First-principles data

compound, space group, case, method, remark, result
Y₂AlSi₂, "Immm, no. 71", -0.5% equibiaxial strain in (001), GGA-PBEsol, -, minimum optical phonon frequency ω_min at the Γ point (imaginary modes negative) 145.9 cm-1
KHCl₂, "R3̄m, no. 166", constrained to the TlHCl₂ lattice, DFT-LDA, without LO-TO splitting, maximum zone-center phonon frequency (no LO-TO splitting) 1000 cm-1